DFT results

otherwise H-covered Si(001)-2×1, reaction C2H4(g) → C2H4* (addition to dangling bonds; one C atom bonds to each site) at the two atoms of one dimer (bare Si and bare Si), 2.36 nm² cell; RPBE//r2SCAN+rVV10 (remark: not checked against measurements); adsorption energy before reaction, E(adsorbed) − E(separated) -0.08 eV; energy of reaction, from isolated reactants to product -1.71 eV